Computed values

compound & space group & system & functional & remark & result \\
\hline
Pd2Ga3 & P-3m1 & - & PET-OMat-S (machine-learned potential) & without LO-TO splitting & ω_max(Γ) 205 1/cm \\
Sr2AuP & R-3m & - & r2SCAN meta-GGA & - & calculated smallest direct gap 0.672 eV \\
Mg5S4Te & I-4 & - & r2SCAN meta-GGA & - & atomic volume 24.6 Å^3/atom \\
Lu2Mg & P6_3/mmc & - & SevenNet-0 (machine-learned potential) & - & elastic tensor component C44 8.10 GPa; ν_VRH 0.409; longitudinal wave velocity of the polycrystalline aggregate 2.796 km/s; polycrystalline shear wave velocity 1.099 km/s; θD from the mean sound velocity 122.9 K \\
wurtzite-stannite Ag2ZnSiS4 & - & +1% equibiaxial strain in (001) & r2SCAN meta-GGA & without LO-TO splitting & ω_max(Γ) 523 1/cm \\
BaSrCd4N4 & C2/m & - & HSEsol & - & atomic volume 16.6 Å^3/atom \\
Ta3In & Pm-3n & at 6 GPa & r2SCAN meta-GGA & - & a-axis length 5.244 Å; density 15.15 g/cm3; ⟨dNN⟩ 2.699 Å; Ta-site bond length averaged over the 14 nearest neighbours 3.047 Å \\
InCu4Sn & F-43m & on the lattice of AgCu4Sn & r2SCAN meta-GGA & - & ⟨dNN⟩ 2.607 Å; In-site bond length averaged over the 16 nearest neighbours 2.925 Å \\
Pb2MgS3 & P-3m1 & - & TASK & - & calculated band-gap energy 1.37 eV \\
CoPd7 & Fm-3m & - & PBEsol+SOC & - & average DOS within approximately ±0.2 eV of the Fermi level 1.670 states/eV per atom; largest single-site spin moment (m_max) 2.139 μB; maximum magnitude of the site-projected orbital moment 0.142 μB \\
Ta6TeS3 & Amm2 & - & rVV10 & doubtful & Ta3Te2–Ta3S2 mixing energy (I4/mmm endmembers as reference) -5.273 meV per atom \\
PdCu2 & Fd-3m & - & PBEsol+DMFT & - & largest screened d-shell local moment in the paramagnetic phase 0.015 μB; highest instantaneous on-site magnetic moment of the d electrons 0.601 μB; effective mass enhancement 1.015 \\